ScGaGe (Cmcm) by DFT-r2SCAN -> principal component of the electric field gradient at the scandium site 0.68 ×10²¹ V/m², EFG asymmetry (Sc) 0.20, magnitude of e²qQ/h at the Sc site 3.59 MHz, highest ν_NQR(Sc) 0.767 MHz, principal component of the electric field gradient at the gallium site -1.31 ×10²¹ V/m², EFG asymmetry (Ga) 0.51
Au2GeSb (R-3m) by DFT-r2SCAN -> principal component of the electric field gradient at the germanium site 4.35 ×10²¹ V/m², EFG asymmetry (Ge) 0.00, magnitude of e²qQ/h at the Ge site 20.6 MHz, highest ν_NQR(Ge) 3.44 MHz, principal component of the electric field gradient at the antimony site -3.24 ×10²¹ V/m², EFG asymmetry (Sb) 0.00
YPt2Ge2 (P4/nmm) by DFT-r2SCAN -> principal component of the electric field gradient at the yttrium site 1.81 ×10²¹ V/m², EFG asymmetry (Y) 0.00
Ba3Ag2N (C2/c) by DFT-r2SCAN -> principal component of the electric field gradient at the silver site -7.70 ×10²¹ V/m², EFG asymmetry (Ag) 0.77, principal component of the electric field gradient at the nitrogen site 1.15 ×10²¹ V/m², EFG asymmetry (N) 0.99, magnitude of e²qQ/h at the N site 0.570 MHz, highest ν_NQR(N) 0.569 MHz
α-Tl2TeO3 (Pban) by r²SCAN+rVV10 -> principal component of the electric field gradient at the tellurium site -45.3 ×10²¹ V/m², EFG asymmetry (Te) 0.06
ScZr5N6 (C2/m) by DFT-r2SCAN -> principal component of the electric field gradient at the scandium site -0.30 ×10²¹ V/m², EFG asymmetry (Sc) 0.29, magnitude of e²qQ/h at the Sc site 1.61 MHz, highest ν_NQR(Sc) 0.341 MHz
alpha-quartz-type iron phosphate by r²SCAN+U -> principal component of the electric field gradient at the iron site 3.28 ×10²¹ V/m², EFG asymmetry (Fe) 0.25, principal component of the electric field gradient at the phosphorus site -0.34 ×10²¹ V/m², EFG asymmetry (P) 0.60
Sc5Hf2Zr4 (C2/m) by DFT-r2SCAN -> principal component of the electric field gradient at the hafnium site 13.6 ×10²¹ V/m², EFG asymmetry (Hf) 0.71, magnitude of e²qQ/h at the Hf site 1110 MHz, highest ν_NQR(Hf) 225 MHz
Ti6CrBi2 (P-62m) by DFT-r2SCAN -> principal component of the electric field gradient at the chromium site 7.50 ×10²¹ V/m², EFG asymmetry (Cr) 0.02, magnitude of e²qQ/h at the Cr site 27.2 MHz, highest ν_NQR(Cr) 13.6 MHz, principal component of the electric field gradient at the bismuth site 18.1 ×10²¹ V/m², EFG asymmetry (Bi) 0.16
TiNb3C2As2 (P3m1) by DFT-r2SCAN -> principal component of the electric field gradient at the titanium site 0.78 ×10²¹ V/m², EFG asymmetry (Ti) 0.00, magnitude of e²qQ/h at the Ti site 4.68 MHz, highest ν_NQR(Ti) 1.00 MHz
Tl2CaPbBr6 (P2_1/c) by r²SCAN+rVV10 -> principal component of the electric field gradient at the lead site 3.13 ×10²¹ V/m², EFG asymmetry (Pb) 0.89
Ba2CrO4 (P21/m) by r²SCAN+U -> principal component of the electric field gradient at the chromium site -3.21 ×10²¹ V/m², EFG asymmetry (Cr) 0.21, magnitude of e²qQ/h at the Cr site 11.6 MHz, highest ν_NQR(Cr) 5.87 MHz
ZrPSe (Immm) by DFT-r2SCAN -> principal component of the electric field gradient at the zirconium site -2.66 ×10²¹ V/m², EFG asymmetry (Zr) 0.54, magnitude of e²qQ/h at the Zr site 11.3 MHz, highest ν_NQR(Zr) 3.23 MHz, principal component of the electric field gradient at the phosphorus site 8.71 ×10²¹ V/m², EFG asymmetry (P) 0.38
Mg2Au8In (Immm) by DFT-r2SCAN -> principal component of the electric field gradient at the magnesium site -1.36 ×10²¹ V/m², EFG asymmetry (Mg) 0.32, magnitude of e²qQ/h at the Mg site 6.55 MHz, highest ν_NQR(Mg) 1.93 MHz, principal component of the electric field gradient at the indium site 13.2 ×10²¹ V/m², EFG asymmetry (In) 0.24
RhPd2Cu9 (P4/mmm) by DFT-r2SCAN -> principal component of the electric field gradient at the rhodium site -2.25 ×10²¹ V/m², EFG asymmetry (Rh) 0.00, principal component of the electric field gradient at the palladium site 0.12 ×10²¹ V/m², EFG asymmetry (Pd) 0.00, magnitude of e²qQ/h at the Pd site 1.93 MHz, highest ν_NQR(Pd) 0.580 MHz
Fe(NH3)2PO4 (Pnma) by r²SCAN+U -> principal component of the electric field gradient at the iron site -1.46 ×10²¹ V/m², EFG asymmetry (Fe) 0.93, principal component of the electric field gradient at the phosphorus site 0.35 ×10²¹ V/m², EFG asymmetry (P) 0.36
cubic Laves phase PuRu2 by DFT-r2SCAN -> principal component of the electric field gradient at the plutonium site 0.00 ×10²¹ V/m², principal component of the electric field gradient at the ruthenium site -8.22 ×10²¹ V/m², EFG asymmetry (Ru) 0.00, magnitude of e²qQ/h at the Ru site 91.4 MHz, highest ν_NQR(Ru) 27.4 MHz
Sr3Cu2Ga9 (Immm) by DFT-r2SCAN -> principal component of the electric field gradient at the copper site -1.12 ×10²¹ V/m², EFG asymmetry (Cu) 0.36, magnitude of e²qQ/h at the Cu site 5.97 MHz, highest ν_NQR(Cu) 3.05 MHz
C30H30N2O16Y2 (P-1) by r²SCAN+rVV10 -> principal component of the electric field gradient at the nitrogen site -7.27 ×10²¹ V/m², EFG asymmetry (N) 0.11, magnitude of e²qQ/h at the N site 3.60 MHz, highest ν_NQR(N) 2.80 MHz, principal component of the electric field gradient at the yttrium site 3.87 ×10²¹ V/m², EFG asymmetry (Y) 0.67
CrGeOS (Amm2) by r²SCAN+rVV10 -> principal component of the electric field gradient at the chromium site 2.45 ×10²¹ V/m², EFG asymmetry (Cr) 0.75, magnitude of e²qQ/h at the Cr site 8.87 MHz, highest ν_NQR(Cr) 4.83 MHz, principal component of the electric field gradient at the germanium site 3.00 ×10²¹ V/m², EFG asymmetry (Ge) 0.26
CrFe2Pd8 (C2/m) by DFT-r2SCAN -> principal component of the electric field gradient at the chromium site 1.05 ×10²¹ V/m², EFG asymmetry (Cr) 0.84, magnitude of e²qQ/h at the Cr site 3.79 MHz, highest ν_NQR(Cr) 2.11 MHz, principal component of the electric field gradient at the iron site -1.67 ×10²¹ V/m², EFG asymmetry (Fe) 0.30
K5AuAs2 (P6_3/mmc) by r²SCAN+rVV10 -> principal component of the electric field gradient at the arsenic site 7.98 ×10²¹ V/m², EFG asymmetry (As) 0.00, magnitude of e²qQ/h at the As site 60.0 MHz, highest ν_NQR(As) 30.0 MHz
C14H17NO3 (P-1) by r²SCAN+rVV10 -> principal component of the electric field gradient at the nitrogen site -7.66 ×10²¹ V/m², EFG asymmetry (N) 0.29, magnitude of e²qQ/h at the N site 3.79 MHz, highest ν_NQR(N) 3.11 MHz
Zr2Ag3Al2 (Cmmm) by DFT-r2SCAN -> principal component of the electric field gradient at the zirconium site -7.50 ×10²¹ V/m², EFG asymmetry (Zr) 0.19, magnitude of e²qQ/h at the Zr site 31.9 MHz, highest ν_NQR(Zr) 9.51 MHz, principal component of the electric field gradient at the aluminum site 1.55 ×10²¹ V/m², EFG asymmetry (Al) 0.26
C10H16ClNO4 (P2_1/m) by r²SCAN+rVV10 -> principal component of the electric field gradient at the nitrogen site 2.01 ×10²¹ V/m², EFG asymmetry (N) 0.18, magnitude of e²qQ/h at the N site 0.993 MHz, highest ν_NQR(N) 0.790 MHz, principal component of the electric field gradient at the chlorine site -0.79 ×10²¹ V/m², EFG asymmetry (Cl) 0.12
PbMg(BO3)2 (R-3) by DFT-r2SCAN -> principal component of the electric field gradient at the boron site 2.74 ×10²¹ V/m², EFG asymmetry (B) 0.00, magnitude of e²qQ/h at the B site 2.69 MHz, highest ν_NQR(B) 1.35 MHz, principal component of the electric field gradient at the oxygen site -8.36 ×10²¹ V/m², EFG asymmetry (O) 0.78
TlAl(CO3)2 (R-3) by DFT-r2SCAN -> principal component of the electric field gradient at the thallium site -13.0 ×10²¹ V/m², EFG asymmetry (Tl) 0.00, principal component of the electric field gradient at the aluminum site 0.45 ×10²¹ V/m², EFG asymmetry (Al) 0.00, magnitude of e²qQ/h at the Al site 1.59 MHz, highest ν_NQR(Al) 0.478 MHz
In2GaSe4 (I-42m) by r²SCAN+rVV10 -> principal component of the electric field gradient at the indium site 3.83 ×10²¹ V/m², EFG asymmetry (In) 0.00, magnitude of e²qQ/h at the In site 71.4 MHz, highest ν_NQR(In) 11.9 MHz, principal component of the electric field gradient at the gallium site 5.26 ×10²¹ V/m², EFG asymmetry (Ga) 0.00
Y3Pd2In (P4/mmm) by DFT-r2SCAN -> principal component of the electric field gradient at the palladium site 1.73 ×10²¹ V/m², EFG asymmetry (Pd) 0.00, magnitude of e²qQ/h at the Pd site 27.6 MHz, highest ν_NQR(Pd) 8.27 MHz, principal component of the electric field gradient at the indium site -9.63 ×10²¹ V/m², EFG asymmetry (In) 0.00
YSBr (Pmmn) by r²SCAN+rVV10 -> principal component of the electric field gradient at the yttrium site -1.34 ×10²¹ V/m², EFG asymmetry (Y) 0.88, principal component of the electric field gradient at the sulfur site 0.76 ×10²¹ V/m², EFG asymmetry (S) 0.84, magnitude of e²qQ/h at the S site 1.28 MHz, highest ν_NQR(S) 0.710 MHz
SrAu2(SO4)4 (C2/m) by DFT-r2SCAN -> principal component of the electric field gradient at the strontium site 1.14 ×10²¹ V/m², EFG asymmetry (Sr) 0.90, magnitude of e²qQ/h at the Sr site 8.40 MHz, highest ν_NQR(Sr) 1.30 MHz, principal component of the electric field gradient at the sulfur site -4.69 ×10²¹ V/m², EFG asymmetry (S) 0.78
ferrous pyrophosphate (Fe2P2O7) (P-1) by r²SCAN+U -> principal component of the electric field gradient at the iron site 15.1 ×10²¹ V/m², EFG asymmetry (Fe) 0.45, principal component of the electric field gradient at the phosphorus site 6.52 ×10²¹ V/m², EFG asymmetry (P) 0.02